First-principles data

[DD-PBE0 on HSE06 geometries] MgO, Tc incorporated on the Mg sublattice, charge 0, spin 1/2, about D4h symmetry, nucleus: O with 6 Mg at 2.09 to 2.10 Å, 4.7 Å from the atom with the most spin, mean of 8 alike: ¹⁷O Fermi contact term = -0.50 MHz, axial component of the ¹⁷O hyperfine tensor, (A∥ − A_iso)/2 = -0.20 MHz, ¹⁷O nuclear quadrupole coupling e²Qq/h = -0.05 MHz, net spin within the atom's Voronoi cell = 0.001 electrons
[HSE06] a-In-Ga-Zn-O (In:Ga:Zn = 5:1:6) containing an H_i defect, averaged over 7 sites with the hydroxyl O coordinated by 1 In and 2 Zn (remark: a learned potential made the glass; not checked against measurements): lowest single-step proton hopping barrier between O atoms, charge state +1 = 0.69 eV